Calculated properties

When Eu2AlH7 [C2/c] is calculated with DFT-r2SCAN, the electron effective mass along a direction 19° from [101] is 0.50 m0, the electron effective mass along a direction 13° from [10−1] is 2.7 m0 and the electron effective mass m_e* along the b direction is 5.5 m0. When La2B3C2 [Cmmm] is calculated with DFT-r2SCAN, the electric field gradient V_zz at La is 17.3 ×10²¹ V/m², the EFG asymmetry (La) is 0.81, the magnitude of the La quadrupole coupling constant is 86.3 MHz, the highest NQR transition frequency for La is 17.2 MHz, the electric field gradient V_zz at C is -1.22 ×10²¹ V/m² and the EFG asymmetry (C) is 0.60. When Ca2B5O9Cl·H2O [Cc] is calculated with DFT-HSE06, the calculated minimum direct band gap is 7.30 eV and the calculated fundamental gap including spin–orbit effects is 7.21 eV. When Ba8RhAu3 [C222] is calculated with DFT-r2SCAN, the Ba–Rh nearest-neighbor distance is 3.05 Å and the Ba–Au nearest-neighbor distance is 3.26 Å.